Simulation summary

LDA (VWN)+SOC gives an ultrathin sheet of titanium diselenide (TiSe2) (+2% biaxial strain in its plane) (remark: doubtful) an electronic density of states near the Fermi level (within about 0.2 eV) of 0.243 states/eV per atom.
PET-MAD-S 1.6 (machine-learned potential) gives GeSi5C5Sn (Cm) a softest optical mode frequency at q = 0 (negative if unstable) of 98.15 cm-1.